Calculated properties

Task: estimate the r2SCAN result for an O atom (bonded to 2 Ga and 2 Zn; 3.90 Å from the defect) at an O vacancy (charge 0; the missing O was bonded to 2 In and 1 Zn; nearest metals In at 1.9 Å, Zn at 2.3 Å, Zn at 2.6 Å, In at 2.7 Å and Zn at 3.2 Å) in amorphous mixed oxide of indium, gallium and zinc in the atomic proportions 2:1:2 (remark: not checked against measurements; a learned potential made the glass; it may ionize in a larger cell; with the core hole its sign may differ).
Answer: O 1s binding energy shift in the initial-state approximation, relative to the O mean in the pristine film 0.42 eV and O 1s binding energy shift in the initial-state approximation, relative to the same atom without the defect 0.07 eV